Calculated properties

Compound	Symmetry	Case	Functional	Remark	Result
3C-SiC	F-43m	Se on C's site, charge +2	DFT (r2SCAN)	-	off-centre shift of selenium relative to the lattice site 0.00 Å
clean (0001) surface of ruthenium	-	(cyclopentadienyl)tris(dimethylamido)hafnium adsorbed on a full inhibitor layer of C6H6 (bound by C6H6 → C6H6*; 2.5 per nm²), less one molecule per cell,, 1.57 nm² supercell	optB88-vdW//r2SCAN+rVV10	not checked against measurements	molecular ΔE_ads (negative for binding) -1.42 eV
clean (110) surface of RuAl	-	C atom (in C8H10O2Ru; bonded to 3 C and Ru; one of 2 alike) of reacted tricarbonyl(2,3-dimethylbutadiene)ruthenium (split into C8H10O2Ru (on Al and Ru) and CO (on Ru)), adsorbed at a surface density of 1.00 × 10¹⁴ per cm²	r2SCAN ΔSCF on r2SCAN+rVV10 geometries	its lab check passed, but had no case like this; other products may be lower; a charge-transfer final state, so the main line may lie higher	C 1s core-level binding energy relative to E_F (calibrated against one experimental peak) 284.34 eV
free-standing (111) slab of polar orthorhombic (Pca21) Hf0.5Zr0.5O2 with 5 cation layers	-	polar axis along c, alternating Hf and Zr planes, 2 OH⁻ adsorbed on the positive surface and 2 H⁺ on the negative surface per 45 Å² cell	one-shot HSE06 on r2SCAN+rVV10 orbitals and geometries	not checked against measurements; it may have no barrier to the lower form; sensitive to the arrangement of H; only metastable	ionisation energy change ΔIE from the bare film (bulk band-edge reference, two-face average) -1.69 eV
hydrogenated amorphous silicon nitride (SiN:H) with 20% H (modelled as Si44N62H26)	-	one HF molecule, at one cell's lowest site, centred 2.1 Å from the nearest atom of the undisturbed glass, closest contact H to N 1.70 Å	r2SCAN on r2SCAN+rVV10 geometries	not checked against measurements; the glass is a bond-switching model; for the intact gas, which may also react with the glass	insertion energy (from the gas phase, negative when bound) -0.54 eV
amorphous InGaZnO4 of low density (5.24 g/cm³)	-	In atom (bonded to 5 O; 3.30 Å from the defect) at interstitial H (charge -1; as a hydroxyl; nearest metals Zn at 2.5 Å, In at 2.7 Å, In at 2.7 Å, Zn at 3.1 Å and In at 3.3 Å)	LAK on r2SCAN geometries	such values missed their lab check, which had only other elements; a learned potential made the glass; it may ionize in a larger cell; metals trap two of the electrons, and in HSE06 such forms are almost never as stable as charge +1; includes a lasting rearrangement of the glass	indium-115 quadrupolar coupling C_Q 281 MHz
Al (aluminum)	Fm-3m, cubic	(211) surface, surface relaxed with 1×1 periodicity, 15.5 Å slab terminated at a 0.81 Å interplanar gap, Al lying 0.77 Å inward of the highest surface atom	DFT (r2SCAN)	-	out-of-plane displacement Δz from the bulk site (positive outward) -0.05 Å; lateral atomic relaxation from the bulk-truncated position 0.01 Å; net Bader charge 0.00 e; minimum Al-Al distance 2.768 Å
fluorine atom replacing selenium in a free-standing 1T-ZrSe2 monolayer	-	-	hybrid DFT (HSE06)	a carrier spreads over the cell; such sites, shapes and spins missed their lab check	M_tot (spin only, q = 0) 1 Bohr magnetons; shortest F–Zr bond length, charge state 0 2.34 Å; q_Bader(F), charge state 0 -0.85 e
VSi2 (vanadium disilicide)	P6_222, hexagonal	H_i defect, H absorbed from H2 gas into its preferred site, coordinated to 2 V and 2 Si	DFT (r2SCAN)	not checked against measurements	E_sol (no ZPE) 0.93 eV; heat of solution with zero-point correction 1.02 eV
F replacing O in the TaN(001) / a-Al2O3 / TaN(001) stack with 4.8 O atoms per nm² in excess	-	within the amorphous Al2O3 layer, d = 8.9 Å from the electrode's outermost plane, interface 1, 3 Al neighbours, 8.0×10¹³ cm^-2	LAK	one site in one model; includes a wider rearrangement of the stack; a lone defect's would differ; not checked against measurements	formation energy at the metal gate Fermi level, chemical potentials from F2 and O2 molecules 0.92 eV
reaction Ni(Cp)* → Ni(cyclo[CCHCHCHCH])* + H* on Al/Ni-terminated NiAl(110) precovered with 1.8 Ni(Cp) per nm²	-	surface cell area 1.64 nm²	harmonic transition-state theory on optB88-vdW//rev-vdW-DF2	the same calculation in rev-vdW-DF2 missed its lab check on clean surfaces' barriers	log10 of the forward rate constant in s⁻¹ at 200 °C -5.9; log10 of the forward rate constant in s⁻¹ at 300 °C -2.6; log10 of the forward rate constant in s⁻¹ at 400 °C -0.3; base-10 logarithm of the per-site reverse rate constant in s⁻¹ at 300 °C and unit coverages 4.7
gas-phase ion-pair formation e⁻ + HfCl3(acac) → HfCl3⁺ + acac⁻ + e⁻	-	acac: acetylacetonato	ωB97M-V//ωB97X-D3(BJ)	not checked against measurements	thermodynamic threshold energy at 0 K 10.65 eV
a-SiO2 (4.1 OH/nm²)	-	B atom (bonded to 3 F, and to O of the surface) of intact adsorbed BF3, adsorbed at a surface density of 0.69 × 10¹⁴ per cm²	HSE06 ΔSCF on r2SCAN+rVV10 geometries	not checked against measurements; one small patch, and a learned potential made the glass; the surface is metastable, as it has a lower form; at best metastable, as a reacted form is lower	XPS chemical shift of B 1s vs. B bonded to 3 F in BF3(g) -2.24 eV
pristine iridium (111) substrate	-	surface Ir atom (bonded to 9 Ir, and to N of the adsorbate; 0.2 Å above the adsorbate-free surface's top heavy atom; one of 2 alike) beside intact adsorbed Ta(NMe2)5, adsorbed at a surface density of 0.98 × 10¹⁴ per cm²	PBEsol ΔSCF on r2SCAN+rVV10 geometries	its lab check passed, but had no case like this; partly dissociated, with a bond stretched by over 18%	Ir 4f7/2 core-level binding energy relative to E_F (calibrated against one experimental peak) 60.62 eV; XPS chemical shift of Ir 4f7/2 from the substrate component -0.18 eV
a Si dangling bond (backed by three Si) near the interface of HfSiO4 on Si(001)	-	0.6 Å into the Si from interface 1, the upper (001) face of Si against HfSiO4, total charge 0, reaction: Si-H → bare Si + H in a nearby bond	DFT (r2SCAN)	one path at one site in one model; the same calculation in HSE06 missed its lab check	activation energy of the forward reaction 2.43 eV; energy of the transition state relative to the final state 0.94 eV; energy of the final state relative to the initial state 1.48 eV
gaseous MoBr5	-	name: molybdenum pentabromide	B2GP-PLYP-D3(BJ)//ωB97X-D3(BJ)	not checked against measurements; a ground state's spin is unsure	IE_ad 8.37 eV
D023 HfAl3	I4/mmm	-	RPBE//rev-vdW-DF2	not checked against measurements	ΔG_f(200 °C), harmonic approximation -0.358 eV per atom; ΔG_f(300 °C), harmonic approximation -0.352 eV per atom; ΔG_f(400 °C), harmonic approximation -0.346 eV per atom
CoSi2 (cobalt disilicide)	Fm-3m, cubic	fluorite structure, uniaxial compression along [111], other stress components relaxed	DFT (r2SCAN)	-	length of the most stretched Si–Si bond at 0% compressive strain 2.656 Å; length of the most stretched Si–Si bond at 0.8% compressive strain 2.664 Å; length of the most stretched Si–Si bond at 2% compressive strain 2.676 Å; length of the most stretched Si–Si bond at 4% compressive strain 2.696 Å; length of the most stretched Si–Si bond at 6% compressive strain 2.716 Å
single Li atom on unsupported 1H-phase MoTe2 monolayer with one substitutional O at an upper-face Te site	-	relaxed adsorption configuration, approached from below	r2SCAN+rVV10	-	Bader charge of Li 0.90 e; local magnetic moment on the Li atom from Hirshfeld partitioning 0.00 Bohr magnetons; spin moment of the whole cell (N↑ − N↓) 1 Bohr magnetons; minimum Li–Te distance 2.67 Å
zinc blende Ga0.75Sc0.25N with La on 2.08% of the cation sites	-	stress-free, one quasi-random Ga35Sc12LaN48 cell	r2SCAN+rVV10	-	effective coordination number of N 3.9; average bond distance of N to its bonded neighbors 1.986 Å
boron ingress at the (111) face of platinum	-	2.1 B/nm², most stable surface site → most stable subsurface site within the top 2.15 Å	r2SCAN+rVV10 on rescaled rev-vdW-DF2 geometries	not checked against measurements	effective barrier for the overall process, ZPE not included 0.00 eV
single S-for-Sc substitution 0.2 Å under the mixed Al–Sc termination of Al3Sc(111)	-	optimized geometry has S off its nominal site	rev-vdW-DF2	this method missed its lab check on pure metals	ΔE for host + H2S(g) → host with S replacing one Sc + H2(g) + Sc(s) 0.58 eV; impurity segregation energy, E(this site) − E(same site type 4.9 Å deep) -1.68 eV
EI fragmentation GeF2(OH) + e⁻ → [OH]⁺ + GeF2 + 2e⁻ (gas phase)	-	-	ωB97M-V//ωB97X-D3(BJ)	not checked against measurements	thermodynamic threshold energy at 0 K 14.81 eV
gaseous GeH(vinyl)	-	name: hydrido(vinyl)germanium	binary-encounter-Bethe (BEB) theory on Hartree-Fock orbitals with an ωB97M-V threshold	not checked against measurements	σ_max (total electron-impact ionization) 9.25 Å²; electron energy at the ionization cross section maximum 61 eV